First-principles data

## BN (F-43m), interstitial Mo, neutral
DFT-r2SCAN results
distance from Mo to B (the nearest B): 1.89 Å
stretching force constant between Mo and B (the nearest B): 26.8 eV/Å²
distance from Mo to B (the 2nd to 3rd nearest B): 1.92 Å
stretching force constant between Mo and B (the 2nd to 3rd nearest B): 21.9 eV/Å²
distance from Mo to B (the 4th nearest B): 1.96 Å
stretching force constant between Mo and B (the 4th nearest B): 17.4 eV/Å²